Computed values

beta-Ga2O3 (space group C2/m), Os at the Ga position (Os_Ga), charge +1, spin 1, on the Ga site with 6 O at a mean 2.00 Å, about Cs symmetry, nucleus: O with 3 Ga at 1.90 to 2.17 Å and 1 Os at 1.98 Å, 1.98 Å from the atom with the most spin
functional: PBEsol on HSE06 geometries
isotropic ¹⁷O hyperfine coupling a: 0.21 MHz
axial ¹⁷O hyperfine coupling b (A∥ = a + 2b): 3.18 MHz
quadrupole coupling eQVzz/h of ¹⁷O: -2.38 MHz
net spin on the atom (in its Voronoi cell): 0.090 electrons

alpha-cristobalite SiO2 (101) surface carrying 4.9 × 10¹⁴ single silanols/cm², band of the bend of OH bonded to Si (mixed with the Si-O stretch of OH bonded to Si; the lower in wavenumber of 2 such; 3 modes per cell) at the reacting site after the step Hf-O-H* + TiCl4 → Hf-O-TiCl3* + HCl (earlier: HfCl4 binds at O-H and loses Cl as HCl, then H2O replaces the grafted group's Cl with OH, releasing HCl (three times)), supercell cross-section 1.6 nm²
functional: rev-vdW-DF2
remark: not checked against measurements; the product may have lower forms
infrared intensity (per cell, field normal to the surface): 110 km/mol

hydroxylated m-HfO2(-111) with 2.3 terminal and 2.3 bridging OH per nm², reaction O-H* + O-WF5* → (O)2WF4* + HF (later ligand exchange; following O-H* + WF6 → O-WF5* + HF; the grafted W is bonded to two O of the surface), slab area 1.31 nm² per cell
functional: r²SCAN+rVV10
zero-point correction to the activation barrier: -0.06 eV
zero-point correction to the reaction energy (to the separated products): -0.11 eV

O monomer on bare InP(110)
functional: r²SCAN+rVV10
remark: not checked against measurements
adsorption energy from the free atom (negative if bound): -4.541 eV

hexagonal La2O3 (space group P-3m1), C on O's site, net spin 1 μB at charge +5 and 0 μB at charge +4, in a metastable form at charge +4
functional: HSE06 hybrid DFT
remark: one charge is never the lowest (negative U); an unsure charge correction; such energies were too low in their lab check
vertical emission energy if radiative (electron capture at charge +5): 1.29 eV
vertical photoionization energy (electron release from charge +4): 4.41 eV

amorphous In-Ga-Zn-O (In:Ga:Zn = 5:1:3), O atom (of a hydroxyl; neighbours In at 2.18 Å (which has 5 O), In at 2.20 Å (6 O), Zn at 2.38 Å (5 O); H at 0.998 Å; 1.0 Å from the defect) at interstitial H (charge +1; as a hydroxyl; nearest metals Zn at 2.4 Å, Ga at 2.4 Å, In at 2.4 Å, In at 2.5 Å and Zn at 2.6 Å)
functional: r2SCAN meta-GGA
remark: such values missed their lab check; a learned potential made the glass
quadrupole coupling C_Q of ¹⁷O: -4.02 MHz
field-gradient asymmetry η: 0.66

hexagonal TiB2 (space group P6/mmm), dissolved Bi, Δμ_i ≤ 0 and vacancy E_f ≥ 0 as the only bounds on the rich limits, no limits from other compounds
functional: optB86b-vdW on r²SCAN geometries
remark: the same calculation in r2SCAN missed its lab check; may not be converged with the cell's size; this route is in doubt
equilibrium activation energy of diffusion by Ti vacancies, from its most stable site (Ti-rich): 10.24 eV
equilibrium activation energy of diffusion by Ti vacancies, from its most stable site (B-rich): 6.75 eV

a Ga dangling bond (backed by three N) near the interface of SiO2 on the polar faces of GaN, 0.7 Å into the GaN from interface 1, the Ga face, (0001), of GaN against SiO2, total charge 0, reaction: Ga-H → bare Ga + H on a nearby anion
functional: HSE06 + transition-state theory with a kT/h prefactor
remark: one path at one site in one model; more than one step, with one saddle converged; not checked against measurements
log10 of the zero-point-corrected forward rate per second (at 125 °C): -18.1
log10 of the zero-point-corrected forward rate per second (at 400 °C): -5.2
log10 of the zero-point-corrected reverse rate per second (at 125 °C): 7.0
log10 of the zero-point-corrected reverse rate per second (at 400 °C): 9.7